Simulation summary

Calculations on an O atom (bonded to 2 In and 1 Zn; 3.34 Å from the defect) at interstitial H (charge -1; as H on metal; nearest metals Zn at 1.7 Å, In at 1.9 Å, Zn at 2.9 Å, In at 2.9 Å and In at 3.4 Å) in low-density a-InGaZnO4 (ρ = 5.53 g/cm³) with r2SCAN meta-GGA (remark: not checked against measurements; a learned potential made the glass; usually not the lowest form at this charge; without the cell's charged background, about 0.2 eV higher per unit of positive charge; with the core hole its sign may differ) yield an initial-state O 1s core-level binding energy shift relative to the O average in the defect-free film of -0.45 eV and an O 1s binding energy shift in the initial-state approximation, relative to the same atom without the defect of -0.23 eV.